## CuAl (space group C2/m, no. 12), antisite mixing between the sublattices, S_LRO = 0.90, versus 1 for the ordered crystal and 0 for random site occupancy
GGA-PBEsol results
typical d_NN(Al–Al): 2.82 angstrom
typical interatomic distance from aluminum to the closest copper atom: 2.44 angstrom
typical d_NN(Cu–Cu): 2.53 angstrom

## TaC (space group Fm-3m), randomly placed Al atoms on Ta sites, 2.9 per 100 lattice sites, or 6% of the Ta sites
GGA-PBEsol results
typical d_NN(Al–Al): 4.68 angstrom
typical interatomic distance from aluminum to the closest tantalum atom: 3.11 angstrom
typical interatomic distance from aluminum to the closest carbon atom: 2.16 angstrom
typical d_NN(Ta–Ta): 3.12 angstrom
typical interatomic distance from tantalum to the closest carbon atom: 2.21 angstrom
typical d_NN(C–C): 3.12 angstrom

## Rh (space group Fm-3m, no. 225), random distribution of Al on the Rh sublattice, defect-to-lattice-site ratio 2.9:100
GGA-PBEsol results
typical d_NN(Al–Al): 4.16 angstrom
typical interatomic distance from aluminum to the closest rhodium atom: 2.65 angstrom
typical d_NN(Rh–Rh): 2.66 angstrom

## RhAl (space group Pm-3m, no. 221), random distribution of Rh on the Al sublattice, 2.8 defects per 100 lattice sites, i.e. 6% of the Al sublattice
GGA-PBEsol results
typical d_NN(Al–Al): 2.96 angstrom
typical interatomic distance from aluminum to the closest rhodium atom: 2.55 angstrom
typical d_NN(Rh–Rh): 2.93 angstrom

## RuAl (space group Pm-3m, no. 221), vacancies created by randomly removing Al atoms, 2.8 defects per 100 lattice sites, i.e. 6% of the Al sublattice
GGA-PBEsol results
typical d_NN(Al–Al): 2.92 angstrom
typical interatomic distance from aluminum to the closest ruthenium atom: 2.55 angstrom
typical d_NN(Ru–Ru): 2.94 angstrom

## Mo80Al20 in the amorphous state, structure obtained by quenching the liquid
GGA-PBEsol results
remark: one sample is partly crystalline; not fully relaxed; a learned potential made the glass
typical distance from Al to the nearest atom of the same element: 2.66 angstrom
typical nearest-neighbor distance d_NN from Al sites to Mo atoms: 2.59 angstrom
typical distance from Mo to the nearest atom of the same element: 2.54 angstrom

## Ni2Al3 (space group P-3m1), randomly placed Ni atoms on Al sites, 12.0 per 100 lattice sites, or 20% of the Al sites
GGA-PBEsol results
typical d_NN(Al–Al): 2.74 angstrom
typical interatomic distance from aluminum to the closest nickel atom: 2.37 angstrom
typical d_NN(Ni–Ni): 2.40 angstrom